Calculated properties

formula; space group; case; theory; remark; result
Si2N2O; Cmc21; Al on Si's site next to Al on Si's site, charge +1, spin 3/2, about C1 symmetry, nucleus: O with 2 Si at 1.61 to 1.65 Å, 4.16 Å from the atom with the most spin; hybrid DFT (HSE06); -; spin-up minus spin-down p occupation in the atom's PAW sphere 0.027 electrons
step CH₄* → CH₃* + H* on CH₃-precovered CoSi(100) (Co/Si termination, 6.8 CH₃ nm⁻²); -; 1.17 nm² surface supercell; harmonic transition-state theory on RPBE//rev-vdW-DF2; the reactant is unbound in this method, so this means little; "log10 of the forward rate coefficient in s⁻¹ at 200 °C -4.1; log10 of the forward rate coefficient in s⁻¹ at 300 °C -1.6; log10 of the forward rate coefficient in s⁻¹ at 400 °C 0.2"
Al(C2H5)Cl2 adsorbed on Al-terminated D023-ZrAl3(110); -; -; detailed balance with unit sticking on rev-vdW-DF2; this method missed its lab check on binding energies; "log10 of the rate constant for desorption in s⁻¹ at 200 °C -3.1; log10 of the rate constant for desorption in s⁻¹ at 300 °C 0.5; log10 of the rate constant for desorption in s⁻¹ at 400 °C 3.0"
rhombohedral perovskite LAO; -; interstitial H next to interstitial H, charge +2, Ci symmetry, local vibrational mode: the 3rd highest of 5, shared by the defect's H and H; HSE06 at r2SCAN's lattice; -; harmonic wavenumber 1160 1/cm
N_O with added F near the a-HfO₂/a-In₂O₃ interface; -; 5.5 angstroms inside the In₂O₃ (amorphous) from interface 1; hybrid DFT (HSE06); "one site in one model; this method missed its lab check"; isotropic N-14 hyperfine coupling constant of the atom with the largest spin density, charge state +3 50.0 MHz
amorphous In-Ga-Zn oxide (In:Ga:Zn = 2:3:1); -; "Ga atom (neighbours O at 1.88, 1.91 and 1.91 Å; nearest metal Zn at 2.66 Å; 3.56 Å from the defect) with the most spin in its sphere at an O vacancy holding one H (charge 0; as H on metal; the missing O was bonded to 1 In, 2 Ga and 1 Zn; nearest metals Ga at 1.8 Å, Ga at 2.2 Å, In at 2.4 Å, Zn at 2.9 Å and Ga at 3.6 Å)"; LAK on r2SCAN geometries; "a learned potential made the glass; it may ionize in a larger cell; this form is never the stable one in HSE06"; "spin-up minus spin-down s-electron count in the atomic PAW sphere 0.152 electrons; on-site p spin magnetisation within the PAW radius 0.078 electrons; d contribution to the atomic spin moment inside the PAW sphere 0.007 electrons"
amorphous In-Ga oxide (In:Ga = 1:5); -; "Ga atom (bonded to 5 O; 3.65 Å from the defect) at an O vacancy (charge 0; the missing O was bonded to 1 In and 2 Ga; nearest metals In at 1.4 Å, Ga at 1.5 Å, Ga at 2.5 Å, In at 3.4 Å and Ga at 3.6 Å)"; HSE06 on r2SCAN geometries; "such values missed their lab check; a learned potential made the glass; the sign means little, as η is near 1"; ⁷¹Ga C_Q -21.9 MHz
bare Rh(111); -; ordered monolayer of the thiol C11H22S (R-SH → RS* + ½ H2, R = undec-10-enyl), 4.02 molecules per nm², 1 per cell; rev-vdW-DF2; this kind of calculation missed its lab check; adlayer thickness from the outermost atom of the uncoated surface to that of the adsorbates, disregarding hydrogen 11.5 Å
interstitial hydrogen close to the interface between HfO₂ and GaN(0001); -; 1.2 Å into the GaN from interface 1, the Ga face, (0001), of GaN against HfO2, bonded to 1 N at charge +1, bonded to 1 Ga + 1 Hf at charge -1, Fermi level at the VBM of GaN, against H2 molecules; DFT (r2SCAN); "one site in one model; includes a wider rearrangement of the stack; the H stays a proton, with its electrons on the stack's own atoms; not checked against measurements"; E_f (q = 0) 1.82 eV
amorphous InGaZnO4 (cooled at 270 K/ps); -; "O atom (bonded to 3 Ga; 3.14 Å from the defect) at interstitial H (charge +1; as a hydroxyl; nearest metals Zn at 2.3 Å, Zn at 2.5 Å, Ga at 2.7 Å, Ga at 3.0 Å and In at 3.0 Å)"; LAK on r2SCAN geometries; "such values missed their lab check; a learned potential made the glass"; ¹⁷O QCC (C_Q) 5.52 MHz
Ir(111) (clean surface); -; "surface Ir atom (bonded to 9 Ir, and to C of the adsorbate; 0.1 Å above the adsorbate-free surface's top heavy atom) beside the adsorbed product of the step NMe2* → MeN=CH2* + H* (earlier: NMe2 is adsorbed alone), surface coverage 0.98 nm⁻²"; PBEsol ΔSCF on r2SCAN+rVV10 geometries; "its lab check passed, but had no case like this; the product may have lower forms"; "Ir 4f7/2 BE (vs. EF, one-point calibration to experiment) 60.52 eV; binding energy offset of the iridium 4f7/2 photoemission peak from the substrate's own peak -0.28 eV"
interstitial Fe in amorphous Al₂O₃; -; charge 0 e, most stable site in each amorphous cell, cell-averaged; r2SCAN+rVV10 on r2SCAN geometries; "not checked against measurements; a learned potential made the glass"; "solution energy relative to bulk Fe 3.26 eV; E_sol (ref. free Fe atom) -1.62 eV"